Simulation summary

We ran PBEsol on TlPt$_{5}$As (P4/mmm) (structure optimized with r2SCAN) and found that its ballistic conductance per area (across the (001) plane) is 0.228 ×10¹⁵ S/m², its ballistic conductance per area (across the (100) plane) is 0.181 ×10¹⁵ S/m², its ballistic conductance per area (across the (110) plane) is 0.193 ×10¹⁵ S/m², its ballistic conductance per area (across the (101) plane) is 0.206 ×10¹⁵ S/m² and its ballistic conductance per area (across the (111) plane) is 0.204 ×10¹⁵ S/m².